At the DFT-HSE06 level, AuBr2ClCs2Rb2 [No. 10] shows a V/N of 45 A^3/atom.